DFT results

AlF$_{6}$InSn (Cm)
functional: r²SCAN+rVV10
electron band mass: 1.20 m0